Q: What does DFT-PBEsol give for C at the Σ9 (114)[1-10] symmetric tilt grain boundary in fcc Cu (one solute atom per 1.08 nm²) (remark: the same calculation in r2SCAN missed its lab check)?
A: The minimum segregation energy over all sites, relative to an interstitial site in bulk Cu (negative if bound) is -0.57 eV.